First-principles data

* melt-quenched amorphous Ti0.73Pb0.27Ox: r2SCAN+rVV10 (remark: a learned potential made the glass) Cahill-Pohl minimum thermal conductivity at 300 K 0.86 W/(m K), Cahill-Pohl minimum thermal conductivity at high temperature 0.94 W/(m K), longitudinal speed of sound 4.55 km/s, transverse speed of sound 2.42 km/s
* melt-quenched amorphous In0.64Ge0.3Sn0.06Ox: r2SCAN+rVV10 (remark: a learned potential made the glass) Cahill-Pohl minimum thermal conductivity at 300 K 0.90 W/(m K), Cahill-Pohl minimum thermal conductivity at high temperature 1.0 W/(m K), longitudinal speed of sound 4.90 km/s, transverse speed of sound 2.50 km/s